First-principles data

Compound	Space group	System	Method	Remark	Result
clean W(110)	-	surface W atom (bonded to 10 W, and to Cl and Al of the adsorbate; 0.1 Å above the adsorbate-free surface's top heavy atom; one of 2 alike) beside intact adsorbed AlCl3, surface coverage 0.88 nm⁻²	PBEsol ΔSCF on r²SCAN+rVV10 geometries	its lab check passed, but had no case like this; at best metastable, as a reacted form is lower	BE(W 4f7/2) relative to the Fermi edge with single-line experimental calibration 31.35 eV; W 4f7/2 core-level shift with respect to the substrate line -0.04 eV
reaction Ir(acac)(CO)2* → Ir(acac)(CO)* + CO* on Ir(211) precovered with 1.6 acac per nm²	-	1.82 nm² cell, acac: acetylacetonate	harmonic transition-state theory on RPBE//rev-vdW-DF2	the layer rearranges into a higher form than its reference, and a lower one may exist; the layer has a lower arrangement that the search missed; the search may have missed a lower arrangement of the layer; may be too fast, as any rise to the separated fragments isn't counted	log₁₀ of the forward rate constant k<sub>f</sub> (s⁻¹) at 200 °C 13.0; log₁₀ of the forward rate constant k<sub>f</sub> (s⁻¹) at 300 °C 13.1; log₁₀ of the forward rate constant k<sub>f</sub> (s⁻¹) at 400 °C 13.1
clean Cu(111)	-	surface Cu atom (bonded to 9 Cu, and to Sn of the adsorbate; level with the adsorbate-free surface's top heavy atom; one of 3 alike) beside reacted SnH4 (split into H2Sn (on Cu) and 2 × H (on Cu)), surface coverage 1.14 nm⁻²	RPBE ΔSCF on r²SCAN+rVV10 geometries	its lab check passed, but had no case like this; other products may be lower	BE(Cu 2p3/2) relative to the Fermi edge with single-line experimental calibration 932.83 eV; Cu 2p3/2 core-level shift with respect to the substrate line 0.02 eV
regular C-O bond near the SiO<sub>2</sub>/4H-SiC(1-100) interface	-	0.4 Å into the amorphous SiO2 from interface 1, total charge 0, reaction: C-O + H2O → C-OH + H-O	RPBE	one path at one site in one model; may include a change elsewhere in the stack; the reactants have a lower arrangement; the products have a lower arrangement; not checked against measurements	energy difference between final and initial states, E<sub>f</sub> − E<sub>i</sub> 0.40 eV
gas-phase oxidative addition Rh(hfac)(CO)<sub>2</sub> + SiH<sub>2</sub>Cl<sub>2</sub> → Rh(SiH<sub>2</sub>Cl)(hfac)Cl(CO)<sub>2</sub>	-	hfac: hexafluoroacetylacetonate	ωB97X-D3(BJ)	-	activation entropy at 298 K and 1 bar relative to the separated reactants on the singlet surface -179.8 J/(mol K); ZPE correction to the singlet barrier height measured from the isolated reactants 1.2 kJ/mol
AlN(10-10), with one F on each top Al and one H on each top N	-	C atom (bonded to 3 H and N; one of 8 alike) of intact adsorbed Hf(NMe2)4, surface coverage 1.08 nm⁻²	r²SCAN+rVV10	-	length of the shortest carbon–hydrogen bond 1.09 angstrom; longest C–H bond length 1.10 angstrom; carbon–nitrogen bond length 1.46 angstrom; height relative to the topmost heavy atom of the surface before adsorption 4.1 angstrom
solid Mg2(thd)2(dmamp)2	-	molecular crystal in the P-1 structure, primitive cell of 1 formula unit	r²SCAN-D4//rev-vdW-DF2	the same calculation in rev-vdW-DF2 missed its lab check on differences between like compounds; melting and decomposition are ignored; this method overstates metal-organics' vapor pressures, on average over tenfold; a very soft mode may overstate the entropy and pressure	log10 of the vapor pressure in Pa at 25 °C -4.3; log10 of the vapor pressure in Pa at 150 °C 3.2; log10 of the vapor pressure in Pa at 200 °C 5.1; log10 of the vapor pressure in Pa at 250 °C 6.6; sublimation temperature at 1 Torr vapor pressure 399 K
shorted MIM capacitor with a wurtzite Al<sub>0.67</sub>Sc<sub>0.33</sub>N(0001) dielectric and Pt(111) electrodes	-	8 cation planes thick, ordered alloy with zigzag chains of the rarer cation, fcc Pt strained to fit the film, abrupt single-domain model, polarized from bottom to top, with one N vacancy in the layer of cation plane 5 from the bottom, one per 55 Å², neutral cell, planes counted from the interface that the polarization points away from	r²SCAN+rVV10	not checked against measurements	defect-induced band-edge shift in cation plane 1 (referenced to E<sub>F</sub>) -0.18 eV; defect-induced band-edge shift in cation plane 2 (referenced to E<sub>F</sub>) -0.35 eV; defect-induced band-edge shift in cation plane 3 (referenced to E<sub>F</sub>) -0.57 eV; defect-induced band-edge shift in cation plane 4 (referenced to E<sub>F</sub>) -0.79 eV; defect-induced band-edge shift in cation plane 5 (referenced to E<sub>F</sub>) -1.03 eV; defect-induced band-edge shift in cation plane 6 (referenced to E<sub>F</sub>) -0.62 eV
amorphous In-Ga-Zn-O (In:Ga:Zn = 4:1:1)	-	In atom (bonded to 5 O at 2.01 to 2.19 Å), no defects, quench #7	HSE06 on r²SCAN geometries	such values missed their lab check, which had only other elements; a learned potential made the glass	¹¹⁵In quadrupole coupling C_Q (eQV_zz/h) 306 MHz
hexagonal La<sub>2</sub>O<sub>3</sub>	-	Sr<sub>La</sub>-H<sub>i</sub> complex, charge 0, C1 symmetry, local vibrational mode: the 3rd highest of 3, a bend or wag of H across its bond to O	HSE06 at r²SCAN's lattice	may lie within the host's longitudinal optical band	mode frequency (harmonic) 630 cm-1
a shorted capacitor of monoclinic (P21/c) HfO2 (001) between Ta-ended TaN(111) electrodes	-	8 cation planes thick, clamped to the polar phase's lattice, twofold axis a along the polar phase's long axis, rock-salt TaN strained to fit the film, abrupt single-domain model, at the narrower of its two interfaces	r²SCAN+rVV10	not checked against measurements; the film reconstructed here	number of contacts per unit area between film O and electrode Ta atoms 19.1 per nm²; shortest distance from a film oxygen atom to an electrode tantalum atom 2.07 angstrom; average O–Ta contact length (O in the film, Ta in the electrode) 2.22 angstrom; number of contacts per unit area between film Hf and electrode Ta atoms 29.3 per nm²; shortest distance from a film hafnium atom to an electrode tantalum atom 2.80 angstrom; average Hf–Ta contact length (Hf in the film, Ta in the electrode) 3.33 angstrom
2H-MoS2 (P63/mmc) with F on 6.25% of the S sites (2.3×10²¹ cm⁻³)	-	bulk layered crystal, periodic array of neutral dopants, at the undoped r2SCAN+rVV10 lattice, site symmetry m, no spin-orbit coupling	r²SCAN on r²SCAN+rVV10 geometries	not checked against measurements; another form is close in energy, and other methods may prefer it; other states lie between the host-like edges	theoretical doping-induced band gap change between the host-like band edges 0.045 eV
(001)-oriented polar orthorhombic Hf<sub>0.5</sub>Zr<sub>0.5</sub>O<sub>2</sub> (space group Pca2_1) between short-circuited (110)-oriented chromium electrodes	-	8 cation planes thick, ordered alloy, bcc Cr strained to fit the film, abrupt single-domain model, polarization counted from cubic fluorite, at the interface that the polarization points toward	r²SCAN+rVV10	not checked against measurements; the electrode is strained by up to 5.4%	number of contacts per unit area between film Hf and electrode Cr atoms 18.9 per nm²; shortest distance from a film hafnium atom to an electrode chromium atom 2.69 angstrom; average Hf–Cr contact length (Hf in the film, Cr in the electrode) 3.16 angstrom
IrSi (iridium silicide)	Pnma, orthorhombic	MnP structure with b < a < c, sheared on the (101) plane in the [010] direction, remaining stresses relaxed to zero	DFT-r2SCAN	-	shear-induced dilatation at 1.4% shear strain 0.0 %; shear-induced dilatation at 3.5% shear strain 0.1 %; shear-induced dilatation at 7% shear strain 0.3 %; shear-induced dilatation at 10.5% shear strain 0.8 %; shear-induced dilatation at 14% shear strain 1.5 %
C on O's site near the interface of amorphous SiO2 on amorphous InGaZnO4	-	6.7 Å into the amorphous InGaZnO4 from interface 2	HISS	one site in one model; shallow levels aren't counted; includes a wider rearrangement of the stack; its depth differs with its charge	equilibrium charge state for E<sub>F</sub> = E<sub>VBM</sub> of a-InGaZnO<sub>4</sub> 6 e; stable defect charge for the Fermi level at the bottom of the conduction band of amorphous InGaZnO<sub>4</sub> 4 e
diamond cubic Si	-	Au<sub>Si</sub>-Cr<sub>i</sub> complex, charge +1, spin 1, about C3v symmetry, nucleus: Si with 3 Si at 2.35 to 2.40 Å, 1 Au at 2.49 Å and 1 Cr at 2.72 Å, 2.72 Å from the atom with the most spin, mean of 3 alike	DFT-HSE06	may be spin-contaminated	N↑ − N↓ in the atom's Voronoi cell -0.199 electrons; atomic s spin population ρ<sub>s</sub> (PAW sphere) -0.015 electrons; PAW-sphere p spin population of the atom -0.082 electrons; integrated d spin density inside the atomic PAW sphere -0.002 electrons
ZnInGaO4	R3m	W on Zn's site, ordered model, charge +4, no free-carrier scattering, 1e20 defects/cm³	r²SCAN + T-matrix and Boltzmann transport	this method missed its lab check on dopants that give free carriers; the real, disordered material conducts heat much less well	mode-averaged phonon scattering rate at 1.5 THz due solely to defect-induced mass disorder 3.8 ns⁻¹
cubic Sc<sub>2</sub>O<sub>3</sub>	-	Li<sub>Sc</sub> defect, substitutional 8a site bonded to 6 O, mean bond length at the site 2.12 Å, atoms exchanged with the pure elemental phases	DFT-HSE06	a hybrid suits this metal reservoir poorly; not checked against measurements	midgap formation energy 5.94 eV; most stable charge state with the Fermi level at midgap -2 e; formation energy at the VBM for charge state +3 6.71 eV; formation energy at the VBM for charge state +2 7.01 eV; formation energy at the VBM for charge state -2 11.65 eV
gaseous Al(iPr)	-	name: isopropylaluminium	binary-encounter-Bethe (BEB) theory on G0W0 levels//ωB97X-D3(BJ)	not checked against measurements	electron ionization (EI) cross-section peak energy 62 eV
AlHF<sub>2</sub>(a) → AlHF(a) + F(a) on the Al-terminated (10-11) face of Ni<sub>2</sub>Al<sub>3</sub>	-	-	RPBE//rev-vdW-DF2	-	activation energy (E<sub>a</sub>) relative to the adsorbed reactant state 0.48 eV; TS energy vs. gas-phase reactant -1.34 eV
Si,C-codoped wurtzite Al<sub>0.67</sub>Sc<sub>0.33</sub>N with 2.08% of the cation sites occupied by Si and 2.08% of the anion sites by C	-	stress-free, one Al<sub>31</sub>Sc<sub>16</sub>SiCN<sub>47</sub> SQS, homogeneous ferroelectric reversal along the path through the layered-hexagonal nonpolar reference	HSE06 on r²SCAN+rVV10 geometries	not checked against measurements	polarization switching barrier 92.3 meV per formula unit
monoclinic Ga<sub>2</sub>O<sub>3</sub>	-	Ca<sub>Ga</sub>-Hf<sub>Ga</sub> complex, charge +1, spin 1/2, on the Ga site with 6 O at a mean 2.00 Å and the Ga site with 6 O at a mean 2.00 Å, about C1 symmetry, nucleus: Ca with 6 O at 2.15 to 2.31 Å, part of the defect, 2.29 Å from the atom with the most spin	DD-PBE0 on HSE06 geometries	-	⁴³Ca quadrupolar coupling constant C<sub>Q</sub> -3.67 MHz; N↑ − N↓ in the atom's Voronoi cell -0.001 electrons
substitutional Ge on the W site in amorphous W<sub>39</sub>Si<sub>23</sub>N<sub>38</sub>	-	averaged over sites	RPBE on r²SCAN geometries	not checked against measurements; a learned potential made the glass; other atoms move most in some hops; some hops don't start from their lowest state; some hops end in hardly any well; sites were chosen for an easy hop of the host's atom	activation barrier for a jump into an adjacent vacant W site 0.59 eV
polar orthorhombic (Pca21) Hf<sub>0.5</sub>Zr<sub>0.5</sub>O<sub>2</sub> with Ca on 6.25% of the cation sites and compensating vacancies on 3.12% of the O sites	-	film orientation (111), biaxial strain -2%, one Hf<sub>15</sub>Zr<sub>15</sub>Ca<sub>2</sub>O<sub>62</sub> SQS, switching path: uniform, via Pbcm, oxygen through the cation planes	DFT (LDA)	not checked against measurements	polarization switching barrier 129.3 meV per formula unit; relative energy of the reversed state (initial state = 0, dopants not redistributed) 2.5 meV per formula unit; P<sub>s</sub> = ΔP/2 along the c axis 64.3 μC/cm²